Simulation summary

Compound, Space group, System, Functional, Remark, Result
Mo2NbTi, C2/m, "+3% shear, axes [001] and [010]", PBE, -, D(E) averaged from about 0.2 eV below to about 0.2 eV above E_F 1.124 states/eV per atom; avg. Fermi velocity v_F 4.475 10⁵ m/s; E_strained − E_unstrained 3.184 meV atom⁻¹; shear stress 2.060 GPa
MnP-type ZrTe, -, -, TPSS, -, D(E) averaged from about 0.2 eV below to about 0.2 eV above E_F 0.401 states/eV per atom
AlScIn2O6, P4/mmm, at p = 10 GPa, PBEsol, -, D(E) averaged from about 0.2 eV below to about 0.2 eV above E_F 0.304 states/eV per atom
GaCu3, Pm-3m, -, PBEsol, -, D(E) averaged from about 0.2 eV below to about 0.2 eV above E_F 0.289 states/eV per atom; avg. Fermi velocity v_F 10.93 10⁵ m/s
FeCoPt2B4, Pm, "+1.6% biaxial strain in the (100) plane, other dimensions held", PBE, "doubtful: the average over energy may be far from the value at the Fermi level itself, and can even change the other way", D(E) averaged from about 0.2 eV below to about 0.2 eV above E_F 0.251 states/eV per atom
AlCo2Ir, P4/mmm, -, PW91, -, D(E) averaged from about 0.2 eV below to about 0.2 eV above E_F 1.180 states/eV per atom; avg. Fermi velocity v_F 2.612 10⁵ m/s; spin polarization around the Fermi energy 4.52 %; maximum local spin moment 0.300 Bohr magnetons
NiCo2FeB2, Cm, +2% isotropic strain within the (010) plane, LAK, "doubtful: the average over energy may be far from the value at the Fermi level itself, and can even change the other way", D(E) averaged from about 0.2 eV below to about 0.2 eV above E_F 0.532 states/eV per atom
VReS2Se2, P-6m2, -, PBEsol, -, D(E) averaged from about 0.2 eV below to about 0.2 eV above E_F 0.706 states/eV per atom